First-principles data

- tetragonal Zn3CoN (#123): r2SCAN a-axis length 4.144 Å, unit-cell parameter c 3.628 Å, volumetric mass density 7.173 g/cc, average distance from each atom to its closest neighbor 2.105 Å, shortest bond length from Co to its first coordination sphere 1.814 Å, longest Co bond length in the first coordination shell 1.814 Å
- orthorhombic Nb2Cu3 (#71): r2SCAN lowest Γ-point phonon frequency excluding acoustic modes (imaginary reported as negative) 62.97 1/cm
- cubic LuPdCuSn (#216), in the ScPdCuSn lattice: r2SCAN lowest Γ-point phonon frequency excluding acoustic modes (imaginary reported as negative) 113.0 1/cm
- NdCu2Ge2 (I4/mmm): r2SCAN (remark: without LO-TO splitting) ω_max(Γ) 238 1/cm
- MgSe (R3m), +1.6% uniaxial strain along [1-100]: HSE06 theoretical Eg 3.59 eV [measured: unstrained MgSe (zinc blende, F-43m): band gap 4.05 eV (300 K)]
- Ga2TeS (R3m): PBEsol lowest Γ-point phonon frequency excluding acoustic modes (imaginary reported as negative) 80.25 1/cm
- triclinic YScS4 (#2): PBEsol formation energy per atom -1.71 eV atom⁻¹
- trigonal SrCaAg2Ga2 (#164): PBEsol (remark: without LO-TO splitting) ω_max(Γ) 197 1/cm
- rhombohedral CdZn2In2O6 (#160), +3% isotropic strain within the (11-20) plane: DSH theoretical Eg 2.71 eV
- YTeBr (Pmmn), +2% biaxial strain in the (001) plane: HSE06+D3 a-axis length 4.306 Å, lattice constant b 6.200 Å, unit-cell parameter c 8.182 Å, volumetric mass density 4.506 g/cc, average distance from each atom to its closest neighbor 2.907 Å, shortest bond length from Y to its first coordination sphere 2.821 Å
- VRuIrGa (F-43m), at 3 GPa: MACE-MPA-0 (machine-learned potential) lowest Γ-point phonon frequency excluding acoustic modes (imaginary reported as negative) 170.8 1/cm
- MnSi2 (P6422): SevenNet-0 (machine-learned potential) lowest Γ-point phonon frequency excluding acoustic modes (imaginary reported as negative) 75.24 1/cm
- monoclinic VMoSi3Ge (#8), +1.5% isotropic strain within the (100) plane: r2SCAN longest V bond length in the first coordination shell 2.653 Å, out-of-plane strain ε⊥ for the (100) orientation -0.572 %
- rhombohedral CaZn3O4 (#166): PBEsol atomic volume 10.5 A^3/atom
- orthorhombic Ba2CuO3 (#71), +1% [001] uniaxial strain: r2SCAN+rVV10 near-Fermi-level density of states (DOS, window half-width ≈ 0.2 eV) 0.114 states/eV per atom, energy relative to the unstrained structure 0.679 meV per atom, uniaxial tensile stress (negative in compression) 1.292 GPa
- tetragonal TaZnGaSi (#119): r2SCAN near-Fermi-level density of states (DOS, window half-width ≈ 0.2 eV) 0.374 states/eV per atom, average band velocity magnitude at EF 4.643 10⁵ m/s, free-carrier plasma energy averaged over all directions 4.307 eV, free-carrier plasma energy in the ab plane 4.546 eV, Drude plasma frequency for light polarized along c 3.782 eV, ⟨ρλ⟩ (orientational average) 15.31 10⁻¹⁶ Ω m²
- tetragonal AgCoB (#129), in the MgCoB lattice: HSE06 near-Fermi-level density of states (DOS, window half-width ≈ 0.2 eV) 0.338 states/eV per atom
- ferroelectric lithium tantalate, +3% [0001] uniaxial strain: HSE06+BSE binding energy of the lowest zero-momentum exciton 0.565 eV, refractive index at 589 nm including excitonic effects 2.351 [measured: unstrained LiTaO3 (R3c): refractive index 2.18 (at 633 nm, zero field)]
- SiBiS3 (P-31m): r2SCAN+D3(BJ) theoretical minimum direct band gap 1.485 eV
- cubic Nb3W5 (#229): PET-OMat-S (machine-learned potential) incompressibility 246 GPa
- tetragonal SrMg2InZn (#107), in the SrMg2InSn lattice: HSE06 theoretical Eg 0.00 eV
- Mg3Cd2ZnSe6 (P3m1): PBEsol electron effective mass m* 0.12 m0
- tetragonal CoGa2 (#123): PBEsol electron-phonon resistivity at 300 K 9.4 μΩ·cm
- AlB2-type magnesium diboride (#191), +1.5% [11-20] uniaxial strain: r2SCAN lowest Γ-point phonon frequency excluding acoustic modes (imaginary reported as negative) 332.6 1/cm